Simulation summary

r²SCAN+rVV10//rev-vdW-DF2 run on the reaction SiH2OH* → SiHOH* + H* on Mo(110) (remark: the same calculation in rev-vdW-DF2 missed its lab check) finished: activation barrier relative to the adsorbed reactant = 0.09 eV
scalar-relativistic r²SCAN run on free pair of neutral boron and potassium atoms, lowest electronic state found, classical scattering by the repulsive part of the potential, B striking K at rest, by laboratory energy (remark: not checked against measurements) finished: stopping cross section due to elastic nuclear collisions at 128 eV = 89.0 eV Å², stopping cross section due to elastic nuclear collisions at 383 eV = 135 eV Å², stopping cross section due to elastic nuclear collisions at 1276 eV = 175 eV Å², stopping cross section due to elastic nuclear collisions at 3829 eV = 195 eV Å²
rev-vdW-DF2 run on ZnI2 (I41/acd) (remark: not checked against measurements) finished: Gibbs formation energy at 200 °C under 1 bar I2, from solid Zn, harmonic phonons = -0.585 eV atom⁻¹, Gibbs formation energy at 300 °C under 1 bar I2, from solid Zn, harmonic phonons = -0.534 eV atom⁻¹, Gibbs formation energy at 400 °C under 1 bar I2, from solid Zn, harmonic phonons = -0.484 eV atom⁻¹
r²SCAN+rVV10 run on Mo/o-Hf0.5Zr0.5O2/Mo stack in short circuit ((001)-oriented Pca2_1 film, (110)-oriented metal), 8 cation planes thick, ordered alloy, bcc Mo strained to fit the film, abrupt single-domain model, polarization counted from cubic fluorite, with 1/2 O removed for each outermost cation at its top interface, polarized away from the top interface (remark: not checked against measurements; includes any change in the interface's reconstruction) finished: ΔE vs. stoichiometric interface (ref. O2, 0 K, no correction) = 4.52 eV per O removed
PBEsol (partly with r²SCAN force constants) + T-matrix and Boltzmann transport run on ZnInGaO4 (R3m, #160), O vacancy, ordered model, (1 Ga + 3 Zn)-coordinated O site, neutral, 1e20 defects/cm³ (remark: the same calculation in r2SCAN missed its lab check; the real, disordered material conducts heat much less well; a lower structure may have been missed; this charge state may not be the stable one) finished: avg. phonon-defect relaxation rate 1/τ_def (f = 0.5 THz) = 0.067 ns⁻¹, avg. phonon-defect relaxation rate 1/τ_def (f = 1 THz) = 1.3 ns⁻¹, avg. phonon-defect relaxation rate 1/τ_def (f = 1.5 THz) = 12 ns⁻¹, avg. phonon-defect relaxation rate 1/τ_def (f = 2 THz) = 87 ns⁻¹, avg. phonon-defect relaxation rate 1/τ_def (f = 3 THz) = 85 ns⁻¹, avg. phonon-defect relaxation rate 1/τ_def (f = 4 THz) = 73 ns⁻¹
a collision-limit estimate on PBE0-D3(BJ) run on gas-phase reaction TeMe(iPr) → TeMe + iPr (remark: not checked against measurements; spin-orbit coupling is treated only roughly) finished: log10(k∞,max/s⁻¹) at 200 °C = -2.7, log10(k∞,max/s⁻¹) at 300 °C = 1.1, log10(k∞,max/s⁻¹) at 400 °C = 3.7
binary-encounter-Bethe (BEB) theory on Hartree-Fock orbitals with an ωB97M-V threshold run on gaseous Zn(OAc), name: (acetato)zinc (remark: not checked against measurements) finished: total electron ionization cross section at 10 eV = 0.258 Å², total electron ionization cross section at 12 eV = 0.523 Å², total electron ionization cross section at 15 eV = 1.19 Å², total electron ionization cross section at 20 eV = 2.84 Å², total electron ionization cross section at 30 eV = 5.71 Å², total electron ionization cross section at 50 eV = 8.47 Å²
DFT-r2SCAN run on interstitial O at the asymmetric 52.2° grain boundary (3 -4 0)/(2 -11 10) (Σ75) in CsCl-type NiAl, site ranked 1 of 141 from the most stable by a learned potential, 0.81 solute atoms per nm² (remark: may depend on the cell's size) finished: minimum O–Al separation = 1.79 Å, O solute Voronoi volume = 10.5 Å3
DFT-PBEsol run on Co substituting for Si at the coincidence interface of B20 CoSi(001) with bcc Ta(110), one antisite atom per 1.15 nm², matched at 6:15 surface cells, rotated by 1°, Ta strained by 2.7% and -3.2% (remark: not checked against measurements; an idealized interface, with no sites tried inside the Ta; a lower structure may exist; the interface was relaxed in a higher electronic state) finished: solute binding energy at the most stable site relative to a substitutional site in bulk CoSi, negative if bound = -1.18 eV
DFT-r2SCAN run on S substituting for Mo at the coincidence interface of tetragonal MoSi2(110) with N-terminated wurtzite AlN(000-1), substituting on the most compressed Mo site, one solute atom per 0.71 nm², matched at 4:9 surface cells, rotated by 0.1°, AlN strained by -2.8% and -3.1% (remark: not checked against measurements; an idealized interface, with no sites tried inside the AlN) finished: E_seg relative to a substitutional site in bulk MoSi2 (negative if bound) = -3.30 eV
ωB97M-V//ωB97X-D3(BJ) run on gaseous CH3SiCl2SiCl2CH2 (remark: not checked against measurements) finished: AEA = 2.31 eV
transition-state theory on optB88-vdW//r²SCAN+rVV10 run on bare TiN(100), reaction MoCl5 → MoCl4* + Cl* at a full inhibitor layer of methanethiol (bound by MeSH → CH3S* + ½ H2; 6.2 per nm²), 1.78 nm² cell, gas at 10 Pa (remark: not checked against measurements; from a constrained structure, not a true saddle; its electronic state is in doubt; the adsorbed precursor is ionized, so this holds only at about one per cell; the rate leaves out the wait in a deeper state, so may be far too fast; the top may be a constrained point on the way into the layer; with estimated vibrations) finished: Arrhenius activation energy at 400 °C, relative to the adsorbed state = 0.37 eV, common logarithm of the forward reaction rate coefficient (per second, from the adsorbed state) at 400 °C = 9.4, log10 of the site-normalized forward reaction rate in s⁻¹ at 400 °C, treating the reaction as irreversible = 4.1
LAK on r²SCAN geometries run on amorphous mixed oxide of indium, gallium and zinc in the atomic proportions 5:1:3, In atom (neighbours O at 2.11, 2.17, 2.17, 2.18, 2.29 and 2.32 Å; nearest metal Zn at 3.25 Å; 5.1 Å from the defect) at an O vacancy (charge +1; the missing O was bonded to 3 In and 1 Zn; nearest metals In at 1.9 Å, In at 2.1 Å, In at 2.7 Å, Zn at 2.7 Å and In at 3.6 Å) (remark: not checked against measurements; a learned potential made the glass; it may ionize in a larger cell; the isotropic part lacks core polarization; this form is never the stable one in HSE06) finished: isotropic hyperfine constant A_iso of ¹¹⁵In = 61.3 MHz, ¹¹⁵In A-tensor principal value (smallest by absolute value) = 59.0 MHz, ¹¹⁵In hyperfine coupling tensor principal component (intermediate in magnitude) = 59.2 MHz, A_max(¹¹⁵In) (hyperfine principal value of largest magnitude) = 65.6 MHz
DFT-PBEsol run on (701)[010] symmetrical tilt grain boundary in the β phase of tin (remark: the same calculation in r2SCAN missed its lab check; may depend on the cell's size; the boundary is a wide layer; sensitive to the k-points) finished: excess energy of the grain boundary per unit area = 0.269 J/m^2
DFT (LDA) run on monoclinic (P21/c) HfO2 with La on 6.25% of the cation sites, Y on 6.25% of the cation sites and compensating vacancies on 3.12% of the O sites, stress-free, one quasi-random Hf28La2Y2O62 cell finished: average clamped static dielectric constant = 18.4, lowest principal static κ at fixed strain = 15.8, middle principal static relative permittivity at fixed strain = 19.3, largest principal low-frequency dielectric constant, clamped (fixed strain) = 20.3
DD-PBE0 run on nitrogen incorporated in place of oxygen in an amorphous In-Ga-O network (In-to-Ga ratio of 2 to 1), at an O site originally bonded to Ga at 1.85 Å, In at 2.07 Å, In at 2.11 Å, Fermi level at the conduction band minimum, against ½N2 and ½O2 (remark: a learned potential made the glass; not checked against measurements, and a related check on crystals missed; one site in one model; may include the glass's own relaxation) finished: defect formation energy, q = +1 = 6.27 eV, defect formation energy, q = -1 = 3.89 eV
PBEsol + Landauer transport run on Ni at the (11-22)[1-100] symmetric tilt grain boundary in hcp Ru, substituting for Ru, 4.23 solute atoms per nm² (remark: the same calculation in r2SCAN missed its lab check on pure metals' clean boundaries; may not be converged) finished: segregation-induced change in GB specific resistance = 0.11 fΩ m², RA = 0.503 fΩ m², electron reflection coefficient R (mean) = 45.7 %, Landauer conductance per unit area = 0.9075 ×10¹⁵ S/m²
rev-vdW-DF2 run on reaction HMe-amd* → Me-amd* + H* on Si-terminated IrSi(011) (axes b < a < c), HMe-amd: N,N'-dimethylacetamidine, Me-amd: N,N'-dimethylacetamidinate (remark: this method missed its lab check) finished: activation barrier relative to the adsorbed reactant = 0.74 eV, saddle-point energy with respect to the gaseous reactant = -1.48 eV
scalar-relativistic r²SCAN run on free pair of neutral krypton and lead atoms, lowest electronic state found, classical scattering by the repulsive part of the potential, Kr striking Pb at rest, by laboratory energy (remark: not checked against measurements) finished: stopping cross section due to elastic nuclear collisions at 140 eV = 325 eV Å², stopping cross section due to elastic nuclear collisions at 421 eV = 609 eV Å², stopping cross section due to elastic nuclear collisions at 1404 eV = 1150 eV Å², stopping cross section due to elastic nuclear collisions at 4213 eV = 1870 eV Å²
transition-state theory on ωB97M-V//PBE0-D3(BJ) run on the gas-phase reaction SiH2(NMe2)2 → SiH3(NMe2) + MeN=CH2 (remark: not checked against measurements) finished: log10 of the high-pressure-limit unimolecular rate constant k∞ in s⁻¹ at 200 °C = -20.0, log10 of the high-pressure-limit unimolecular rate constant k∞ in s⁻¹ at 300 °C = -14.2, log10 of the high-pressure-limit unimolecular rate constant k∞ in s⁻¹ at 400 °C = -10.2
HSE06-D3(BJ)//r²SCAN+rVV10 run on amorphous Si3N4 with 4.3 NH2 and 4.3 NH per nm², MoO2Br2 adsorbed on a full inhibitor layer of acetic acid (bound by AcOH + NH2* → C2H3O2* + NH3; 4.3 per nm²), 1.16 nm² cell (remark: not checked against measurements; one patch of a glass that a learned potential made; the slab has a lower form) finished: molecular E_ads, negative for exothermic adsorption = -1.14 eV
r²SCAN+rVV10//rev-vdW-DF2 run on elementary step SiH2OCH(CH2N(CH3)2)(CH3)* → dmap* + SiH2* on NiSi(111) with Ni/Si termination, dmap: 1-dimethylamino-2-propoxide (remark: the same calculation in rev-vdW-DF2 missed its lab check) finished: activation barrier relative to the adsorbed reactant = 0.14 eV
RPBE//r²SCAN+rVV10 run on Ge(100)-(2×1):H with one H per dimer atom, etch step (*Ge)2(*GeH)GeH + HCl(g) → (*Ge)(*GeH)GeHCl + *GeH (HCl breaking the Ge-Ge back bond), 1.28 nm² cell (remark: not checked against measurements) finished: ΔE_ads prior to reaction (< 0 when bound) = 0.15 eV, reaction energy from separated reactants to product = 0.54 eV
LAK on r²SCAN geometries run on a-InGaO (In:Ga = 1:5), Ga atom (neighbours O at 1.90, 1.92, 1.97 and 2.01 Å; nearest metal Ga at 2.90 Å; 1.92 Å from the defect) with the most spin in its sphere at an O vacancy (charge +1; the missing O was bonded to 3 Ga; nearest metals Ga at 1.7 Å, Ga at 1.9 Å, Ga at 2.2 Å, Ga at 3.4 Å and Ga at 3.5 Å) (remark: a learned potential made the glass; this form is never the stable one in HSE06) finished: s-orbital spin population in the atom's PAW sphere = 0.065 electrons, p-orbital spin population in the atom's PAW sphere = 0.076 electrons, d-projected spin population within the atomic PAW sphere = 0.012 electrons